Simulation summary

crystal; symmetry; case; method; density of states within about 0.2 eV of the Fermi level [states/eV per atom]; spin polarisation near the Fermi level [%]; largest spin moment on one atom [μB]
(110)-oriented Pt₂Ni₈Ga surface; C2/m, #12; 10.4 Å thick film; r²SCAN; 0.980; -58.48; 0.861